- ilmenite-type ZnGeO$_3$, Nb incorporated on the Ge sublattice, 1/8 substitution: rSCAN calculated largest E$_g$ near the Fermi energy 3.160 eV, calculated energy gap between occupied and unoccupied states 0.000 eV